Computed values

Crystal	Space group	System	Method	Magnetic moment per atom [Bohr magnetons per atom]
RuFe	Pm-3m, cubic	-	LDA	1.29
RuNbO4	Cmmm	-	GGA-PBEsol	0.06
GaFe3O6	R3, rhombohedral	lattice fixed to that of InFe3O6	GGA-PBEsol	0.50
CdCrSeTe	R3m, rhombohedral	-	GGA-PBE	1.00